Simulation summary

We ran GGA-PBEsol on a Ga_As⁰ center (next to 4 Ga) in Ga₃BNAs₃ (space group P1) (32-atom supercell, referenced to the pure elements) and found that its formation energy is 1.31 eV.
When a Br_Se center (site 2 of 3) in a sheet of Hf₂PtSe₃Te₃ (substitution level 1/9) is calculated with GGA-PBEsol (remark: doubtful), the substitution energy is -0.67 eV.